Simulation summary

monoclinic zirconia, Nb_Zr-Vac_O complex, charge 0, spin 1/2, on the O site with 4 Zr at a mean 2.21 Å, about C1 symmetry, nucleus: Zr with 6 O at 2.07 to 2.22 Å, 3.39 Å from the atom with the most spin by DD-PBE0 on HSE06 geometries (remark: hardly checked against measurements for such a metal; the isotropic part lacks core polarization) -> ⁹¹Zr anisotropic hyperfine coupling constant b (A∥ = a + 2b) 1.65 MHz
HfZrO4 (HZO) (space group Pc), S_O center, polar orthorhombic phase, Hf and Zr in alternate (001) planes, charge -1, spin 1/2, on the O site with 1 Hf and 2 Zr at a mean 2.11 Å, about C1 symmetry, nucleus: Zr with 7 O at 2.09 to 2.22 Å, 3.19 Å from the atom with the most spin by PBEsol on HSE06 geometries (remark: hardly checked against measurements for such a metal; the orbital term is left out, and may be large; the isotropic part lacks core polarization) -> ⁹¹Zr anisotropic hyperfine coupling constant b (A∥ = a + 2b) -6.42 MHz
zircon-type ZrSiO4, N_O center, charge +3, spin 1, about C1 symmetry, nucleus: Zr with 8 O at 2.02 to 2.71 Å, 3.68 Å from the atom with the most spin by DD-PBE0 on HSE06 geometries (remark: this charge is never the stable one; a lower, rearranged state exists; the isotropic part lacks core polarization) -> ⁹¹Zr anisotropic hyperfine coupling constant b (A∥ = a + 2b) -0.57 MHz